Calculated properties

When BeS2 (Pa-3) is calculated with DFT-HSE06, the static ε_r is 20.4.

We ran DFT-r2SCAN on the (10-11) surface of SrCaOs6Pt2Sb24 (R-3) and found that its surface energy is 0.96 J m-2.

We ran derived from displacements and Berry phases for the dielectric response (r²SCAN+rVV10) on La4O4(O2)3 (C2/m, No. 12) and found that its frequency of the softest polar mode is 55 cm⁻¹.

We ran DFT (LDA) on MgPtBi (F-43m, No. 216) and found that its bulk modulus is 99 GPa.

We ran DFT-r2SCAN on the (111) surface of KCo2Te2 (Cmmm, No. 65) and found that its surface energy is 0.28 J m-2.

We ran DFT-r2SCAN on Sn24O47 (Amm2, No. 38) (without spin polarization) and found that its ρ is 6.87 g cm⁻³ and its cohesion energy is 4.81 eV atom⁻¹.

When BeSiTe2 (R3m, No. 160) is calculated with r²SCAN+rVV10, the mean atomic volume is 25.9 Å^3/atom.

When U2Fe3Co (R-3m) is calculated with DFT-r2SCAN, the photon-energy span of the hyperbolic band is 0.00 eV, the chroma C* is 1, the L* value is 81, the a* (redness/greenness) is 1, the CIE 1976 colour parameter b* is 1 and the smallest eigenvalue of the plasma frequency tensor is 3.21 eV.

We ran HSE06, on the structure from r²SCAN+rVV10 on PbS2 (Pa-3, No. 205) and found that its ion-clamped dielectric constant from the HSE06 hybrid functional is 7.92.

When Ge3Si (P3m1, No. 156) is calculated with DFT-r2SCAN, the bulk modulus is 78 GPa.

We ran DFT-r2SCAN on TiNb3 (Immm, No. 71) (spin-orbit: if heavy) and found that its logarithmically averaged phonon energy ħω_log is 13.8 meV, its London magnetic penetration depth of the defect-free crystal (r2SCAN plus any SOC correction) is 52 nm, its ξ_clean (r²SCAN, incl. spin-orbit coupling correction, if any) is 9 nm, its r2SCAN Fermi-surface spread of the superconducting gap Δ_k, including any spin-orbit correction is 24 % and its λ⟨ω²⟩ (r2SCAN, with any SOC correction) is 410 meV².

We ran DFT-r2SCAN on Co2Pt (I4/mmm, No. 139) and found that its maximum on-site magnetic moment is 2.15 μB, its magnetisation μ_0M is 1.35 T, its Fermi-level spin polarization magnitude is 75 % and its min(E_non-FM) − E_FM is 47.5 meV per magnetic atom.